DFT results

tetragonal ordered Hf0.5Zr1.5Cu (P4mm, tetragonal) by HSE06 -> formation enthalpy -0.13 eV atom⁻¹